Calculated properties

HSE06 ΔSCF on r²SCAN+rVV10 geometries predicts that a surface Hf atom (bonded to 4 O, and to 2 F of the adsorbate; 0.9 Å below the adsorbate-free surface's top heavy atom) beside reacted NF3 (split into N (on O) and 3 × F (on Hf)) on clean monoclinic HfO2(001) slab (θ = 0.95 nm⁻²) (remark: its lab check passed, but had no case like this; the surface is metastable, as it has a lower form; its calibration, in a metal, may not carry over; other products may be lower; less sure for a transition metal in a compound) has a Hf 4f7/2 core-level binding energy (CLBE, from the surface's pre-adsorption vacuum level, aligned to one measured peak) of 22.42 eV.